DFT results

copper phosphide (Cu₁₃P₂) in P1̄ was studied in DFT (r2SCAN), where its maximum ρλ over the transport axes equals 26.9 ×10⁻¹⁶ Ω m².
Within r2SCAN+rVV10, rubidium niobium chloride (Rb₂NbCl₆) in I4/mmm is found to have a size of the Nb NMR quadrupolar coupling CQ of 88.5 MHz and a Nb NQR frequency ν_NQR (highest line) of 14.7 MHz.
Ag1 As1 Co1 O4 in I4̄ was studied in r2SCAN+U, where its net magnetic moment μ equals 0.43 μB/atom.
Within DFT (r2SCAN), the Hf-Cr-Ga compound HfCrGa₅ in P4/mmm is found to have a bulk elastic modulus of 97 GPa.
barium phosphide in P3̄m1 was studied in hybrid DFT (HSE06), where its theoretical band gap equals 0.82 eV.
Within DFT (r2SCAN), the Pd-Pt-Ag compound Pd₃Pt₃Ag₂ in C2/m is found to have a plasma frequency ωp of 4.11 eV, a root-mean-square Fermi velocity of 2.86 ×10⁵ m/s, a resistivity–mean free path product (ρλ) of 10.1 ×10⁻¹⁶ Ω m², a minimum plasma frequency of 3.80 eV, a plasma frequency along the direction where it is highest of 4.57 eV and a ρ0λ along the best axis of 8.67 ×10⁻¹⁶ Ω m².
barium strontium magnesium phosphide (BaSrMgP₂) in Cmc2₁ was studied in r2SCAN+rVV10, where its volume equals 28.2 Å3/atom.
Within DFT (r2SCAN), CoIr in Pmmn is found to have a second-order elastic constant C11 of 516 GPa, a second-order elastic constant C12 of 153 GPa, a second-order elastic constant C13 of 186 GPa, a second-order elastic constant C22 of 517 GPa, a second-order elastic constant C23 of 177 GPa and a second-order elastic constant C33 of 443 GPa.
Within DFT (r2SCAN), lanthanum manganese germanide (LaMnGe₂) in Cmcm is found to have a ΔEf of -0.68 eV per atom.
rubidium silver thorium chloride (RbAg₂ThCl₈) in P1̄ was studied in r2SCAN+rVV10 shifted to the HSE06 gap, where its n(589 nm) at 14° from the a axis equals 0.82, its refractive index at 589 nm at 51° to the c axis equals 1.83 and its index of refraction at 589 nm along a principal axis tilted 29° from b equals 1.83.
Within DFT (r2SCAN), the Y-Pt-Au-Ga compound Y₂Pt₃AuGa₄ in P4̄m2 is found to have a Fermi-level DOS projected onto Y 4d orbitals (per eV per Y atom) of 0.78, a Fermi-level DOS projected onto Pt 5d orbitals (per eV per Pt atom) of 0.29, a Fermi-level DOS projected onto Au 5d orbitals (per eV per Au atom) of 0.14, a Fermi-level DOS projected onto Ga 4s orbitals (per eV per Ga atom) of 0.039 and a Fermi-level DOS projected onto Ga 4p orbitals (per eV per Ga atom) of 0.42.
Within DFT (r2SCAN), the Sr-Au-Ga-Sn compound SrAu₂GaSn in I4̄m2 is found to have a minimum Au–Ga interatomic distance of 2.72 Å, a minimum Au–Sn interatomic distance of 2.72 Å and a minimum Sr–Au interatomic distance of 3.45 Å.